Calculated properties

| crystal | space group | case | functional | result | experimental value |
|---|---|---|---|---|---|
| AgBaO3 | Pm-3m | - | DFT (r2SCAN) | cell volume per atom 14.0 Å³/atom | - |
| TaYEu2O6 | R-3 | - | DFT (r2SCAN) | ΔEf -3.43 eV per atom | - |
| lithium alanate | P3_121 | - | DFT (r2SCAN) | shear modulus μ 4 GPa; Young's modulus 10 GPa | - |
| PbBa5P2 | C2/c | spin-unpolarized | r2SCAN+rVV10 | D_calc 5.08 g/cc; cohesive energy of the solid 3.72 eV per atom | - |
| Mo2W2N3F9 | P1 | - | r2SCAN+U | cell volume per atom 15.4 Å³/atom | - |
| Al3Ni5 | Cmmm | - | DFT (PBE) | D_calc 6.63 g/cc; energy above the lowest-energy combination of other phases -15 meV per atom; cohesive energy of the solid 4.82 eV per atom; electronic density of states at the Fermi level N(EF) 0.53 per eV per atom | density = 6.7 g/cm³ |
| Ba2TcO4 | Pbam | - | hybrid DFT (HSE06) | maximum local moment m_max 1.75 μ_B; saturation magnetic polarisation Js 0.00 T; energy advantage of parallel spin alignment over the best alternative arrangement -8 meV per magnetic atom | - |
| AgK2F6 | I4/mmm | - | DFT (r2SCAN) | D_calc 3.52 g/cc; cohesive energy of the solid 3.09 eV per atom | - |
| Al5Mn10Mo2Ti3 | C2/m | - | DFT (r2SCAN) | maximum local moment m_max 3.17 μ_B; saturation magnetic polarisation Js 0.97 T; absolute value of the spin polarization at EF 8 % | - |
| CrSrTeO6 | C2 | double counting: following, kelvin: 600 | PBEsol+DMFT at 600 K, paramagnetic | PM-phase electronic gap within DMFT 0.0 eV; largest PM-state long-lived site magnetic moment along one axis calculated with DMFT 2.0 μ_B; largest instantaneous local magnetic moment along one axis from DMFT 2.33 μ_B | - |
| Rh2CoFe3Si2 | P-4m2 | - | DFT (r2SCAN) | ΔEf -0.44 eV per atom | - |
| ordered Hf0.5Zr0.5Cl4 | Pma2 | - | DFT (PBE) | ΔEf -1.84 eV per atom | - |